Q: What does r²SCAN+rVV10 give for Pm-3m TbZn(110) grown on P-62m Pd2Si(10-10)?
A: The work of separation is 3.21 J/m², the d_min (film–substrate) is 2.51 Å and the work function difference (TbZn minus Pd2Si) is -1.09 eV.

Task: estimate the r²SCAN+rVV10 result for R-3 ZnGeO3(0001) grown on R-3m Sb2Te2Se(0001).
Answer: work of separation 0.476 J/m², d_min (film–substrate) 2.88 Å and interface dipole Δ 0.713 eV

Task: estimate the r²SCAN+rVV10 result for P4_2/mnm FeGa3(101) grown on P4_2/mnm TiO2(100).
Answer: work of separation 1.08 J/m², d_min (film–substrate) 1.91 Å and interface dipole Δ -1.14 eV

Task: estimate the r²SCAN+rVV10 result for P4_2/mnm IrO2(100) grown on P6_3/mmc Co(0001).
Answer: work of separation 3.56 J/m², d_min (film–substrate) 1.92 Å and work function difference (IrO2 minus Co) 1.23 eV

Task: estimate the r²SCAN+rVV10 result for P6_3/mmc NbSe2(0001) grown on Pmn2_1 Cu2CdSiS4(110) (remark: this method failed a lab check: work of separation).
Answer: work of separation 0.378 J/m²

Task: estimate the r²SCAN+rVV10 result for Pnma Sr3GeO(100) grown on P4_2/nmc HfO2(100), coincidence cell 2.
Answer: work of separation 1.19 J/m², d_min (film–substrate) 2.43 Å and interface dipole Δ -0.417 eV

Task: estimate the r²SCAN+rVV10 result for the Sb(0001)–Ti-terminated 211 MAX-type Ti2SnC(0001) interface.
Answer: work of separation 2.14 J/m² and separation between the metal and substrate slabs 2.31 Å

Task: estimate the r²SCAN+rVV10 result for F-43m TbNiSb(110) grown on Fm-3m Mg2Si(110).
Answer: work of separation 1.94 J/m², d_min (film–substrate) 2.31 Å and interface dipole Δ -0.0697 eV

Q: What does r²SCAN+rVV10 give for Fm-3m Rb2Se(111) grown on R-3c Al2O3(0001)?
A: The work of separation is 0.832 J/m², the d_min (film–substrate) is 2.48 Å and the interface dipole Δ is -2.18 eV.

Task: estimate the r²SCAN+rVV10 result for P6_3/mmc Mg(0001) grown on Fm-3m BaSe(100) (remark: this method failed a lab check: work of separation).
Answer: work of separation 0.433 J/m²

Q: What does r²SCAN+rVV10 give for P-3m1 Hf2N2S(0001) grown on I4_1/amd YVO4(100)?
A: The work of separation is 1.14 J/m², the d_min (film–substrate) is 2.09 Å and the interface dipole Δ is 0.501 eV.

Q: What does r²SCAN+rVV10 give for P4/mmm PdHg(101) grown on I-42m Cu2CdGeSe4(001) (remark: this method failed a lab check: work of separation)?
A: The work of separation is 0.827 J/m².

Task: estimate the r²SCAN+rVV10 result for P-6m2 TaN(10-11) on Fd-3m ZnAl2O4(110), fit 2 (remark: this method failed a lab check: work of separation).
Answer: work of separation 3.21 J/m²

Task: estimate the r²SCAN+rVV10 result for F-43m CdSe(110) grown on P4_2/mnm MgF2(101), coincidence cell 2.
Answer: work of separation 0.283 J/m², d_min (film–substrate) 2.40 Å and interface dipole Δ 0.0294 eV

Task: estimate the r²SCAN+rVV10 result for R-3m PdCoO2(0001) grown on P-6m2 WN(0001).
Answer: work of separation 6.94 J/m², d_min (film–substrate) 2.66 Å and work function difference (PdCoO2 minus WN) -0.846 eV

Q: What does r²SCAN+rVV10 give for P-3m1 ZrS2(0001) grown on I4/mmm Ca4Bi2O(001)?
A: The work of separation is 0.581 J/m², the d_min (film–substrate) is 2.90 Å and the interface dipole Δ is 1.15 eV.

Q: What does r²SCAN+rVV10 give for Pm-3m ThRh3(110) grown on Im-3m Fe(110)?
A: The work of separation is 4.81 J/m², the d_min (film–substrate) is 2.45 Å and the work function difference (ThRh3 minus Fe) is -0.718 eV.

Q: What does r²SCAN+rVV10 give for the Os(0001)–matlockite-type LaOCl(001) interface (remark: this method failed a lab check: a work of adhesion's change between two substrates)?
A: The work of separation is 0.610 J/m², the adhesion work (no more than twice the surface energy of the metal) is 0.614 J/m² and the Young contact angle θY is 146 deg.

Task: estimate the r²SCAN+rVV10 result for P2_1/m HfTe3(001) grown on P6_3/mmc Ti(0001).
Answer: work of separation 2.25 J/m², d_min (film–substrate) 2.69 Å and work function difference (HfTe3 minus Ti) 0.147 eV

Task: estimate the r²SCAN+rVV10 result for Pnma Sb2Se3(100) grown on Fd-3m MgAl2O4(110).
Answer: work of separation 0.579 J/m², d_min (film–substrate) 2.20 Å and interface dipole Δ -0.275 eV

Q: What does r²SCAN+rVV10 give for I-4 Zr3Te(110) grown on P6_3/mmc Zr2InN(0001)?
A: The work of separation is 3.74 J/m², the d_min (film–substrate) is 2.92 Å and the work function difference (Zr3Te minus Zr2InN) is -1.04 eV.

Task: estimate the r²SCAN+rVV10 result for Fm-3m Ag(110) grown on Ia-3 Mg3P2(110), coincidence cell 2 (remark: this method failed a lab check: work of separation).
Answer: work of separation 1.51 J/m²

Q: What does r²SCAN+rVV10 give for P4/nmm NdOBr(001) grown on Fm-3m CaS(100)?
A: The work of separation is 0.475 J/m², the d_min (film–substrate) is 3.01 Å and the interface dipole Δ is 0.187 eV.

Task: estimate the r²SCAN+rVV10 result for Fm-3m CaS(100) grown on P6_3/mmc TlInS2(10-12), coincidence cell 2.
Answer: work of separation 0.478 J/m², d_min (film–substrate) 2.87 Å and interface dipole Δ -0.582 eV